At the rigid-ion Morse (force field) level, Mg2SnGeO6 in R3 (+2.25% shear strain between [0001] and [11-20]) shows an energy relative to the unstrained structure of 0.967 meV/atom and a shear stress of 1.285 GPa.

At the PBE level, Co4GeSi3 in R3, rhombohedral (-1% uniaxial strain along [11-20]) shows an energy relative to the unstrained structure of 1.031 meV/atom and an axial stress under uniaxial loading (tensile positive) of -2.771 GPa.

According to PBEsol, rhombohedral Al4C3 in R-3m (-1.5% biaxial strain in the (0001) plane) has an energy relative to the unstrained structure of 7.327 meV/atom and an avg. in-plane stress (+ = tension) of -7.002 GPa.

According to SevenNet-0 (machine-learned potential), SnSi3Ge4 in R3m, rhombohedral (-1.2% biaxial strain in the (10-10) plane) has an energy relative to the unstrained structure of 1.951 meV/atom and an avg. in-plane stress (+ = tension) of -1.121 GPa.